Calculated properties

We ran HSE06 on r2SCAN+rVV10 geometries on zinc blende GaN with Sc on 8.33% of the cation sites (stress-free, one quasi-random Ga44Sc4N48 cell) (remark: not checked against measurements) and found that its VBM position with the wurtzite VBM as zero, anion-aligned is 0.00 eV and its E_CBM − E_CBM(wurtzite), aligned at the anions is -0.17 eV. We ran HSE06 on r2SCAN+rVV10 geometries on rock salt ZnO with uncompensated vacancies on 2.08% of the O sites (Zn48O47 periodic cell, no epitaxial constraint, relaxed lattice) (remark: not checked against measurements) and found that its VBM position with the wurtzite VBM as zero, anion-aligned is 1.40 eV and its E_CBM − E_CBM(wurtzite), aligned at the anions is 0.55 eV. We ran HSE06 on r2SCAN+rVV10 geometries on rock-salt GaN doped with 25 at.% Lu (cation basis) (zero stress, one Ga36Lu12N48 special quasirandom structure (SQS)) (remark: not checked against measurements) and found that its VBM position with the wurtzite VBM as zero, anion-aligned is 0.56 eV and its E_CBM − E_CBM(wurtzite), aligned at the anions is -0.18 eV. When zinc-blende Al0.75Sc0.25N co-doped with 8.33% Hf on the cation sublattice and 8.33% C on the anion sublattice (zero stress, one Al32Sc12Hf4C4N44 special quasirandom structure (SQS)) is calculated with HSE06 on r2SCAN+rVV10 geometries (remark: not checked against measurements), the VBM position with the wurtzite VBM as zero, anion-aligned is -0.15 eV and the E_CBM − E_CBM(wurtzite), aligned at the anions is -0.79 eV. We ran HSE06 on r2SCAN+rVV10 geometries on La-doped zinc-blende AlN (25% of cations replaced) (zero stress, one Al36La12N48 special quasirandom structure (SQS)) (remark: not checked against measurements) and found that its VBM position with the wurtzite VBM as zero, anion-aligned is 0.02 eV and its E_CBM − E_CBM(wurtzite), aligned at the anions is -0.05 eV. When Sc-doped zinc-blende AlN (33.3% of cations replaced) (zero stress, one Al32Sc16N48 special quasirandom structure (SQS)) is calculated with HSE06 on r2SCAN+rVV10 geometries (remark: not checked against measurements), the VBM position with the wurtzite VBM as zero, anion-aligned is -0.17 eV and the E_CBM − E_CBM(wurtzite), aligned at the anions is -0.88 eV. We ran HSE06 on r2SCAN+rVV10 geometries on zinc blende AlN with Gd on 4.17% of the cation sites (stress-free, one quasi-random Al46Gd2N48 cell) (remark: not checked against measurements; 4f levels left out) and found that its VBM position with the wurtzite VBM as zero, anion-aligned is 0.01 eV and its E_CBM − E_CBM(wurtzite), aligned at the anions is -0.99 eV. When zinc blende AlN with La on 8.33% of the cation sites (stress-free, one quasi-random Al44La4N48 cell) is calculated with HSE06 on r2SCAN+rVV10 geometries (remark: not checked against measurements), the VBM position with the wurtzite VBM as zero, anion-aligned is 0.19 eV and the E_CBM − E_CBM(wurtzite), aligned at the anions is -0.55 eV. When zinc blende GaN with O on 6.25% of the anion sites and compensating vacancies on 2.08% of the cation sites (stress-free, Ga47N45O3 cell) is calculated with HSE06 on r2SCAN+rVV10 geometries (remark: not checked against measurements), the VBM position with the wurtzite VBM as zero, anion-aligned is 0.08 eV and the E_CBM − E_CBM(wurtzite), aligned at the anions is -0.18 eV. We ran HSE06 on r2SCAN+rVV10 geometries on layered hexagonal ZnO doped with 33.3 cat% Cd, held flat (zero stress, one Zn32Cd16O48 special quasirandom structure (SQS)) (remark: not checked against measurements) and found that its VBM position with the wurtzite VBM as zero, anion-aligned is -0.04 eV and its E_CBM − E_CBM(wurtzite), aligned at the anions is 0.03 eV. When layered hexagonal (held flat) AlN with O on 12.5% of the anion sites and compensating vacancies on 4.17% of the cation sites (stress-free, Al46N42O6 cell) is calculated with HSE06 on r2SCAN+rVV10 geometries (remark: not checked against measurements), the VBM position with the wurtzite VBM as zero, anion-aligned is 0.06 eV and the E_CBM − E_CBM(wurtzite), aligned at the anions is 0.36 eV. We ran HSE06 on r2SCAN+rVV10 geometries on zinc blende Al0.67Sc0.33N with In on 2.08% of the cation sites (stress-free, one quasi-random Al31Sc16InN48 cell) (remark: not checked against measurements) and found that its VBM position with the wurtzite VBM as zero, anion-aligned is -0.18 eV and its E_CBM − E_CBM(wurtzite), aligned at the anions is -0.76 eV. When B-doped zinc-blende GaN (25% of cations replaced) (zero stress, one Ga36B12N48 special quasirandom structure (SQS)) is calculated with HSE06 on r2SCAN+rVV10 geometries (remark: not checked against measurements), the VBM position with the wurtzite VBM as zero, anion-aligned is -0.08 eV and the E_CBM − E_CBM(wurtzite), aligned at the anions is -0.17 eV. When rock-salt AlN co-doped with 25 at.% Mg and 25 at.% Ti (cation basis) (zero stress, one Al24Mg12Ti12N48 special quasirandom structure (SQS)) is calculated with HSE06 on r2SCAN+rVV10 geometries (remark: not checked against measurements), the VBM position with the wurtzite VBM as zero, anion-aligned is 0.13 eV and the E_CBM − E_CBM(wurtzite), aligned at the anions is -0.55 eV. We ran HSE06 on r2SCAN+rVV10 geometries on a rocksalt (RS) AlN supercell with 12.5 substitutional Zn atoms per 100 cation sites and 4.17 compensating vacancies per 100 N sites (zero stress, one Al42Zn6N46 special quasirandom structure (SQS)) (remark: not checked against measurements) and found that its VBM position with the wurtzite VBM as zero, anion-aligned is 0.53 eV and its E_CBM − E_CBM(wurtzite), aligned at the anions is 0.05 eV. When rock-salt AlN doped with 33.3 at.% Lu (cation basis) (zero stress, one Al32Lu16N48 special quasirandom structure (SQS)) is calculated with HSE06 on r2SCAN+rVV10 geometries (remark: not checked against measurements), the VBM position with the wurtzite VBM as zero, anion-aligned is 1.08 eV and the E_CBM − E_CBM(wurtzite), aligned at the anions is -0.56 eV. When layered hexagonal Al0.75Sc0.25N doped with 16.7 cat% Ga, held flat (zero stress, one Al28Sc12Ga8N48 special quasirandom structure (SQS)) is calculated with HSE06 on r2SCAN+rVV10 geometries (remark: not checked against measurements), the VBM position with the wurtzite VBM as zero, anion-aligned is 1.22 eV and the E_CBM − E_CBM(wurtzite), aligned at the anions is -0.39 eV. When layered hexagonal Ga0.75Sc0.25N doped with 8.33 cat% Lu, held flat (zero stress, one Ga32Sc12Lu4N48 special quasirandom structure (SQS)) is calculated with HSE06 on r2SCAN+rVV10 geometries (remark: not checked against measurements), the VBM position with the wurtzite VBM as zero, anion-aligned is 0.84 eV and the E_CBM − E_CBM(wurtzite), aligned at the anions is -0.10 eV. When zinc blende ZnO with uncompensated vacancies on 6.25% of the O sites (Zn48O45 periodic cell, no epitaxial constraint, relaxed lattice) is calculated with HSE06 on r2SCAN+rVV10 geometries (remark: not checked against measurements), the VBM position with the wurtzite VBM as zero, anion-aligned is 0.21 eV and the E_CBM − E_CBM(wurtzite), aligned at the anions is -0.35 eV. We ran HSE06 on r2SCAN+rVV10 geometries on layered hexagonal AlN doped with 12.5 cat% Sc, held flat (zero stress, one Al42Sc6N48 special quasirandom structure (SQS)) (remark: not checked against measurements) and found that its VBM position with the wurtzite VBM as zero, anion-aligned is 1.27 eV and its E_CBM − E_CBM(wurtzite), aligned at the anions is -0.28 eV. We ran HSE06 on r2SCAN+rVV10 geometries on zinc blende AlN with Zn on 16.7% of the cation sites and Zr on 16.7% of the cation sites (stress-free, one quasi-random Al32Zn8Zr8N48 cell) (remark: not checked against measurements) and found that its VBM position with the wurtzite VBM as zero, anion-aligned is -0.37 eV and its E_CBM − E_CBM(wurtzite), aligned at the anions is -0.36 eV. We ran HSE06 on r2SCAN+rVV10 geometries on rock-salt AlN doped with 27.1 at.% Sc (cation basis) (zero stress, one Al35Sc13N48 special quasirandom structure (SQS)) (remark: not checked against measurements) and found that its VBM position with the wurtzite VBM as zero, anion-aligned is 1.13 eV and its E_CBM − E_CBM(wurtzite), aligned at the anions is -0.86 eV. When a rocksalt (RS) Al0.67Sc0.33N supercell with 6.25 substitutional Mg atoms per 100 cation sites and 2.08 compensating vacancies per 100 N sites (zero stress, one Al29Sc16Mg3N47 special quasirandom structure (SQS)) is calculated with HSE06 on r2SCAN+rVV10 geometries (remark: not checked against measurements), the VBM position with the wurtzite VBM as zero, anion-aligned is 1.04 eV and the E_CBM − E_CBM(wurtzite), aligned at the anions is 0.31 eV. When B-alloyed layered hexagonal AlN (buckling fixed at zero) with an overall B cation fraction of 16.7% and layer-by-layer dopant filling of contiguous basal planes (Al40B8N48 periodic cell, no epitaxial constraint, relaxed lattice) is calculated with HSE06 on r2SCAN+rVV10 geometries (remark: not checked against measurements), the VBM position with the wurtzite VBM as zero, anion-aligned is 0.37 eV and the E_CBM − E_CBM(wurtzite), aligned at the anions is -0.43 eV.